First-principles data

[DFT (r2SCAN)] Tl3CrS4 (thallium chromium sulfide) in I-43m, no. 217: mass per unit volume = 6.19 g cm⁻³, energy relative to the most stable decomposition products = 57 meV atom⁻¹, cohesive energy = 3.23 eV per atom, N(E_F) = 0.19 per eV per atom
[DFT (r2SCAN)] Rh2NbSb (rhodium niobium antimonide) in I4/mmm, no. 139: mass per unit volume = 10.79 g cm⁻³, cohesive energy = 5.37 eV per atom, N(E_F) = 0.55 per eV per atom
[DFT-PBE] Pa-Mo-Al compound Pa2Mo3Al in P6_3/mmc, no. 194: mass per unit volume = 11.19 g cm⁻³, energy relative to the most stable decomposition products = 71 meV atom⁻¹, cohesive energy = 6.13 eV per atom, N(E_F) = 1.09 per eV per atom
[DFT (r2SCAN)] Mn2Pt5Zn in P4/mmm: mass per unit volume = 16.28 g cm⁻³, energy relative to the most stable decomposition products = 44 meV atom⁻¹, cohesive energy = 5.10 eV per atom, N(E_F) = 0.34 per eV per atom